an O vacancy in amorphous InGaZnO4 of low density (5.24 g/cm³), 168-atom sample no. 4 by HSE06 (relaxed in HSE06) + transition-state theory with r²SCAN prefactors (remark: a learned potential made the glass; not checked against measurements) -> common logarithm of the defect's diffusion coefficient in cm² s⁻¹, charge state +2, 100 °C -25.5, common logarithm of the defect's diffusion coefficient in cm² s⁻¹, charge state +2, 200 °C -20.7, common logarithm of the defect's diffusion coefficient in cm² s⁻¹, charge state +2, 300 °C -17.6, common logarithm of the defect's diffusion coefficient in cm² s⁻¹, charge state +2, 400 °C -15.3
V_O in a-In-Ga-Zn-O (In:Ga:Zn = 1:2:1), independent structural model 2 with 171 atoms by r²SCAN + transition-state theory (remark: a learned potential made the glass; not checked against measurements; corrected for the glass's own relaxation) -> common logarithm of the defect's diffusion coefficient in cm² s⁻¹, charge state +2, 100 °C -18.8, common logarithm of the defect's diffusion coefficient in cm² s⁻¹, charge state +2, 200 °C -15.3, common logarithm of the defect's diffusion coefficient in cm² s⁻¹, charge state +2, 300 °C -13.1, common logarithm of the defect's diffusion coefficient in cm² s⁻¹, charge state +2, 400 °C -11.6